Computed values

Formula & Space group & System & Method & Remark & Specific surface energy [J m-2] \\
\hline
CoNiCuAl3 & Amm2 & (010)-oriented surface, 8.2 Å thick layer & vdW-DF-cx & doubtful: it includes the strain energy of another functional's geometry & 1.89 \\
Cu3Au-type MnPt3 & - & (111)-oriented surface, 15.6 Å thick layer & r2SCAN meta-GGA & doubtful: it includes the strain energy of another functional's geometry & 1.78 \\
YInN2 & I41/amd & (001)-oriented surface, 4.6 Å thick layer & LAK & doubtful: it includes the strain energy of another functional's geometry & 0.90 \\
HfZrN2 & P-6m2 & (11-20)-oriented surface, 4.7 Å thick layer & GGA-PBEsol & - & 2.82 \\
alpha-ThSi2-type lanthanum disilicide & - & (100)-oriented surface, 8.5 Å thick layer & PET-OMAD-S (machine-learned potential) & - & 0.78 \\
GeSe2 (germanium diselenide) & I-42d & (110)-oriented surface, 15.0 Å thick layer & DFT-LDA & doubtful: it includes the strain energy of another functional's geometry & 0.59 \\
Sc2BiO4Br & P4/mmm & (101)-oriented surface, 10.8 Å thick layer & GGA-PBE & - & 0.51 \\
RuNi3N & C2/m & (010)-oriented surface, 11.8 Å thick layer & r2SCAN+rVV10 & doubtful: it includes the strain energy of another functional's geometry & 2.85 \\